Computed values

| Compound | Space group | System | Theory | Remark | Result | measured |
|---|---|---|---|---|---|---|
| W₂Se₃Te | P3m1, No. 156 | +3% biaxial strain in the (0001) plane, other dimensions held | optB88-vdW | - | energy relative to the unstrained cell 24.34 meV/atom; mean in-plane stress, positive in tension 5.367 GPa | - |
| CsK₂InCl₄ | P2/m, No. 10 | - | PBEsol | - | shear modulus (Hill average) 8.04 GPa; Young's modulus (Hill average) 21.05 GPa; Poisson's ratio (Hill average) 0.309; longitudinal speed of sound in a polycrystal 3.148 km/s; transverse speed of sound in a polycrystal 1.656 km/s | - |
| Co4Al3Sn | P4/mmm | - | HSE06 | - | volume 12.0 Å³/atom | - |
| BaCuAlSi2 | I-4m2 | -0.8% uniaxial strain along [001] | r2SCAN | without LO-TO splitting | top optical phonon 352 cm-1 | - |
| In₂GaAl₃Sb₆ | P-4m2, No. 115 | - | PBEsol | - | lowest optical phonon at the zone centre (negative if imaginary) 34.32 cm⁻¹; mean lattice thermal conductivity at 300 K 12.17 W/(m K); lattice thermal conductivity across the c axis at 300 K 13.76 W/(m K); lattice thermal conductivity along the c axis at 300 K 9.000 W/(m K); mean lattice thermal conductivity at 300 K with a single isotope of each element 12.26 W/(m K) | - |
| phi-AgIn2 | I4/mcm | - | r2SCAN | doubtful: the k-mesh, or the interpolation on it, may be too coarse | lattice constant a 6.853 Å; lattice constant c 5.735 Å; shortest distance from Ag to its first shell of neighbours 2.868 Å; longest distance from Ag to its first shell of neighbours 2.962 Å | a = 6.869, c = 5.604 Å (tetragonal) |
| BiSb₃STe₅ | Pm, No. 6 | +1.2% uniaxial strain along [001] | rVV10 | doubtful: the gap is so narrow that the bands may be crossed or inverted | theoretical band gap 0.10 eV | - |
| Al₂BAs₃ | Imm2, No. 44 | - | HSE06 | - | theoretical smallest direct gap 1.781 eV | - |
| SbSeCl | P6₃mc, No. 186 | - | r2SCAN+D3(BJ) | without LO-TO splitting | top optical phonon 243 cm-1 | - |
| Cu₂GeSe₃ | Cmc2₁, No. 36 | - | r2SCAN | - | energy relative to the Imm2 structure 11.82 meV/atom | - |
| SiGe₂ | C222₁, No. 20 | - | TASK | - | theoretical band gap 1.44 eV | - |
| Y2SnMoO8 | I-4 | - | AM05 | - | volume 12.4 Å³/atom | - |
| Hf₅S | C2/m, No. 12 | - | GAM | - | energy of formation -0.08 eV/atom | - |
| Sr3VPO8 | R3m | - | PBEsol | - | lowest optical phonon at the zone centre (negative if imaginary) -74.07 cm⁻¹; mean electronic relative permittivity 3.577; long-wavelength refractive index (mean over directions) 1.891; birefringence (extraordinary less ordinary index) 0.007 | - |
| TaWMo₂ | Cmmm, No. 65 | - | r2SCAN | - | electron-phonon coupling constant λ 0.207; electrons' mean free path at 300 K 22.81 nm | - |
| BaSrSnO4 | Cmcm | - | optB88-vdW | doubtful: it includes the strain energy of another functional's geometry | energy of formation -2.67 eV/atom | - |